compound; symmetry; case; theory; remark; result
rhombohedral Bi2Te3; R-3m; Cl on Te's site, on the 3a site with 6 Bi neighbours at a mean 3.27 Å; r2SCAN+rVV10 with HSE06 band edges + a hydrogenic model with r2SCAN's band mass; "spin-orbit coupling matters here, and is left out; this method missed its lab check"; "(+1/0) CTL above the VBM 0.84 eV; (+1/0) CTL below the CBM 0.00 eV"
antipolar o-ZrO2 (010) film (Pbca, freestanding, 6 cation layers thick); -; indexed on a 10.1 × 5.3 × 5.1 Å cell, at +1.5% biaxial strain, bare; r2SCAN+rVV10; "the same calculation in HSE06 missed its lab check; the k-mesh can miss a band edge"; bulk-referenced ionization potential (average of the two surfaces) 8.75 eV
gas-phase reaction GaCl2I → GaClI + Cl; -; -; ωB97M(2)//PBE0-D3(BJ); not checked against measurements; ΔH_diss(298 K) of the bond 396.1 kJ mol⁻¹
gas-phase dissociation HfCl(NMe2) → Hf(NMe2) + Cl; -; -; PBE0-D3(BJ)//ωB97X-D3(BJ); "not checked against measurements; the spin-orbit correction may lower a closed shell slightly too much"; ΔE_diss(0 K) 5.17 eV
beta-Si3N4 (0001) (clean surface); -; reacted O3 (split into O (on Si) and O2 (on N and Si)), coverage 0.67 per nm²; r2SCAN on r2SCAN+rVV10 geometries; "the surface is metastable, as it has a lower form; other products may be lower"; vacuum-level shift upon adsorption (vs. the adsorbate-free surface) 0.38 eV
interstitial H in amorphous In-Zn oxide (In:Zn = 1:2); -; charge +1, as a hydroxyl whose O is bonded to Zn at 1.98 Å, Zn at 2.17 Å, In at 2.21 Å, with the next O 1.62 Å from H; DFT (r2SCAN); "a learned potential made the glass; this method's wavenumbers just missed their lab check"; "harmonic ν(O-H) 3006 1/cm; O–H bond length 0.999 angstrom; Bader atomic charge of H 0.61 e"
interstitially dissolved O in the subsurface region of NiAl(110) terminated by Al and Ni; -; the most weakly bound atom of an adsorbed layer of 10.0 O atoms/nm² (7 per cell), with the others left on the surface, most stable site up to 2.15 Å deep; rev-vdW-DF2; this method missed its lab check on pure metals; ΔE vs. O(ads) 0.84 eV
the gas-phase reaction TiCl3(NEt2) → TiCl3 + NEt2; -; -; CCSD(T)//PBE0-D3(BJ); not checked against measurements; ΔH_diss(298 K) of the bond 323.6 kJ mol⁻¹
the reaction CH3CH* → CH3C* + H* on Si-terminated C54-TiSi2(111); -; -; optB88-vdW//rev-vdW-DF2; the same calculation in rev-vdW-DF2 missed its lab check; E_TS − E_IS, with the adsorbed reactant as initial state 0.63 eV
interstitial C at the asymmetric 48.9° grain boundary (1 -4 0)/(-10 -2 7) (Σ51) in bcc Mo; -; site ranked 2 of 123 from the most stable by a learned potential, 0.81 solute atoms per nm²; DFT (r2SCAN); -; "minimum C-Mo distance 2.08 angstrom; QTAIM (Bader) atomic charge of the C solute -1.48 e; Voronoi volume of the carbon solute atom 10.2 Å3"
CH2CCH* → CHCCH* + H* on Rh(211); -; -; optB88-vdW//rev-vdW-DF2; the same calculation in rev-vdW-DF2 missed its lab check; E_TS − E_IS, with the adsorbed reactant as initial state 0.62 eV
bare Co(0001); -; Mo atom (bonded to 2 O and 2 Cl, and to Co of the surface) of intact adsorbed MoO2Cl2, coverage 1.19 per nm²; r2SCAN ΔSCF on r2SCAN+rVV10 geometries; "its lab check passed, but had no case like this; partly dissociated, with a bond stretched by over 18%; its calibration, in a metal, may not carry over; at best metastable, as a reacted form is lower; about the mean of a spin-split line; less sure for a transition metal in a compound"; binding energy E_b of the molybdenum 3d5/2 level with respect to the Fermi energy after calibration to one experimental line 229.27 eV